First-principles data

When 6R-Se2Ta is calculated with TPSS, the density of states within about 0.2 eV of the Fermi energy is 0.619 states/eV per atom.
When KPrS2 (space group R-3m) (-0.8% equibiaxial strain in (0001)) is calculated with vdW-DF2 (remark: doubtful: the cells may be in different spin or electronic states, so their differences needn't come from the stated change), the density of states within about 0.2 eV of the Fermi energy is 1.082 states/eV per atom and the mean carrier speed at the Fermi energy is 0.712 10⁵ m/s.
We ran PET-OMAD-S (machine-learned potential) on AuCu2Sn4 (space group C2/m) and found that its V/N is 20.4 Å3/atom.
We ran GGA-PBEsol on gamma-MnS (spin spiral, turn angle 90°) and found that its maximum local spin moment is 4.209 μ_B and its E − E(FM start) is -121.8 meV per Mn atom. In the lab, MnS (wurtzite, P63mc) shows an ordered moment of 5 μB (for Mn).
When Co2Cu3Fe3 (space group Pm) is calculated with r²SCAN, the density of states within about 0.2 eV of the Fermi energy is 0.614 states/eV per atom, the spin polarization around the Fermi energy is -55.53 % and the maximum local spin moment is 3.021 μ_B.
We ran r²SCAN on SeTeTi2 (space group P-6m2) (keeping the Zr2TeSe lattice) and found that its density of states within about 0.2 eV of the Fermi energy is 0.697 states/eV per atom and its mean carrier speed at the Fermi energy is 2.112 10⁵ m/s.
We ran r²SCAN on HgSe2Te2Zn3 (space group Amm2) and found that its harmonic average of the effective mass of holes over crystal directions is 0.188 mₑ and its median of the energy distribution of optical transitions is 4.665 eV.
When Mn2NbTe6 (space group C2/m) (-0.8% equibiaxial strain in (010)) is calculated with rVV10, the first-shell Mn bond distance (max.) is 2.734 Å and the lattice strain perpendicular to the (010) planes is 0.293 %.
When Na2O4Pd3 (space group Immm) is calculated with LDA, the calculated Eg (direct) is 0.368 eV.
We ran r²SCAN on Bi2Cu2In (space group P2_1/m) (keeping the Au2InBi2 lattice) (remark: doubtful) and found that its density of states within about 0.2 eV of the Fermi energy is 0.393 states/eV per atom.
We ran GGA-PBEsol on CsLi2O4RbSn (space group P-1) and found that its V/N is 16.8 Å3/atom.
We ran r²SCAN on BaPt2Si (space group Pmmn) and found that its calculated band gap is 0.00 eV.